Crystal	Symmetry	Method	Energy above hull [meV/atom]	Cohesive energy [eV/atom]	Density [g/cm³]
C8H12Cl6CuN4S2	P-1	r2SCAN+rVV10	183	4.14	1.91
C$_6$H$_9$FO$_4$	No. 19	r2SCAN+rVV10	226	4.57	1.61